DFT results

non-crystalline InGaZnO4, O atom (neighbours Ga at 1.89 Å (which has 4 O), Zn at 1.96 Å (5 O), In at 2.14 Å (4 O), Zn at 2.16 Å (5 O); 2.71 Å from the defect) at interstitial H (charge -1; as H on metal; nearest metals Zn at 1.8 Å, In at 2.0 Å, Ga at 2.8 Å, Ga at 3.1 Å and In at 3.2 Å) / LAK ΔSCF on r²SCAN geometries (remark: not checked against measurements; a learned potential made the glass; usually not the lowest form at this charge; without the cell's charged background, about 0.2 eV higher per unit of positive charge) / core-level O 1s binding-energy shift (relative to its element's mean in the defect-free film) 0.01 eV
(101) surface of α-cristobalite SiO2 with a single-silanol density of 4.9 nm⁻², O atom (in C2H7O2Si; bonded to H and O; accepting an H bond from O, donating an H bond to O) of the adsorbed product of the step O-SiMe2(NMe2)* + H2O2 → O-SiMe2(OOH)* + HNMe2 (earlier: SiMe2(NMe2)2 binds at O-H and loses NMe2 as HNMe2), coverage 0.61 × 10¹⁴ cm⁻² / PBEsol ΔSCF on r²SCAN+rVV10 geometries (remark: not checked against measurements; the product may have lower forms; less sure, as electrons probably drifted into a level that the hole pulls down) / core-level O 1s binding-energy shift (relative to O bonded to H and O in gaseous H2O2) -1.71 eV